Computed values

amorphous SiO2 with 4.1 OH per nm², band of the antisymmetric C-H stretch of CH3 bonded to N (the lower in wavenumber of 2 such; 2 modes per cell) at the reacting site before the step (O)2Hf(NEtMe)2* + H2O → (O)2Hf(NEtMe)(OH)* + HNEtMe (earlier: Hf(NEtMe)4 binds at O-H and loses NEtMe as HNEtMe, then the grafted group loses NEtMe as HNEtMe to another O-H), 1.5 nm² cell by DFT (PBEsol) (remark: not checked against measurements; one small patch, and a learned potential made the glass; rough, from few k-points) → infrared intensity per cell, sum of the two in-plane polarizations 44 km/mol